{"formula": "sapphire (Al2O3)", "case": "tantalum at an interstitial site", "xc": "DFT-r2SCAN", "remark": "the guest may have taken a host atom's site", "Bader charge on Ta for defect charge state q = +5 [e]": 3.06, "Bader charge on Ta for defect charge state q = +4 [e]": 2.59}
{"formula": "reaction of NbCl5 with H2O2 to form Nb(OOH)Cl4 and HCl in the gas phase", "xc": "ωB97X-D3(BJ)", "entropy of reaction at 298 K and 1 bar [J/(mol K)]": -17.0, "zero-point energy difference (products minus reactants) [kJ mol⁻¹]": -6.7}